DFT results

a-SiO<sub>2</sub> slab with 4.1 surface OH per nm², reaction Mo(CO)6 → Mo(CO)5* + CO at a full inhibitor layer of trimethoxy(propyl)silane (bound by Si(nPr)(OMe)3 + H* → SiC5H13O2* + CH4O; 2.8 per nm²), supercell area of 1.45 nm² by ωB97M-V//r2SCAN+rVV10 (remark: not checked against measurements; from a constrained structure, not a true saddle; one patch of a glass that a learned potential made; the slab has a lower form) -> TS energy relative to separated reactants 3.13 eV, barrier height measured from the adsorbed state 3.61 eV, E<sub>TS</sub>(inhibited) − E<sub>TS</sub>(uninhibited), each at its best site 2.92 eV
NH<sub>2</sub>/NH-terminated amorphous Si<sub>3</sub>N<sub>4</sub> (4.3 NH<sub>2</sub>/nm², 4.3 NH/nm²), reaction [C2H3O2]* + MoF6 → F* + [C2H3O2]MoF5 at a full inhibitor layer of acetic acid (bound by AcOH + NH2* → C2H3O2* + NH3; 4.3 per nm²), less one molecule per cell,, supercell area of 1.16 nm² by r2SCAN+rVV10 (remark: not checked against measurements; a higher saddle may lie on the way; an unconfirmed saddle; its edge-sharing tetrahedra may be unusually reactive; one patch of a glass that a learned potential made; the slab has a lower form) -> TS energy relative to separated reactants 0.52 eV, barrier height measured from the adsorbed state 1.42 eV